Computed values

P_Nb in a-NbN, mean over sites by PBEsol on r2SCAN geometries (remark: not checked against measurements; a learned potential made the glass; only 2 sites gave a value; sites were chosen for an easy hop of the host's atom) => E$_{bind}$ to an adjacent Nb vacancy (> 0 for attraction) -0.15 eV, ΔQ relative to Nb self-diffusion (ΔE$_{m}$ − E$_{b}$, vacancy mechanism, E$_{b}$ > 0 for attraction) -0.63 eV